Computed values

amorphous SiO2 with 4.1 OH/nm², reaction O-H* + Ru(EtCp)(dmpd) → O-Ru(EtCp)* + Hdmpd (Ru(EtCp)(dmpd) = (2,4-dimethylpentadienyl)(ethylcyclopentadienyl)ruthenium) at a full inhibitor layer of (dimethylamino)trimethylsilane (bound by SiMe3(NMe2) + H* → SiC3H9* + C2H7N; 2.8 per nm²), supercell area 1.45 nm², p_gas = 10 Pa
functional: transition-state theory on optB88-vdW//r2SCAN+rVV10
remark: not checked against measurements; from a constrained structure, not a true saddle; one patch of a glass that a learned potential made; the slab has a lower form; with estimated vibrations
log10(r_net / s⁻¹) per site at 150 °C, competing reactions neglected: -23.3
log10(r_net / s⁻¹) per site at 250 °C, competing reactions neglected: -19.2
log10(r_net / s⁻¹) per site at 350 °C, competing reactions neglected: -16.4